Computed values

Calculations on Ge4SeTeS2 (space group Pm) with PBEsol yield an atomic volume of 22.3 Å³/atom.

With r2SCAN, we obtain for Fr2Na3LiP2 (space group Pm) an atomic volume of 31.1 Å³/atom.